{"compound": "amorphous SiO2 with 4.1 OH per nm²", "system": "band of the Si-O stretch of O bonded to Hf and Si (mixed with the symmetric Hf-O stretch of O bonded to Hf and Si; motion of the slab's own bonds; the higher in wavenumber of 2 such; one mode per cell) at the reacting site after the step (O)2HfCl2* + H2O → (O)2HfCl(OH)* + HCl (earlier: HfCl4 binds at O-H and loses Cl as HCl, then the grafted group loses Cl as HCl to another O-H), 1.5 nm² cell", "method": "PBEsol", "remark": "such values missed their lab check in r2SCAN+rVV10; one small patch, and a learned potential made the glass; the product may have lower forms", "harmonic wavenumber [cm-1]": 1095}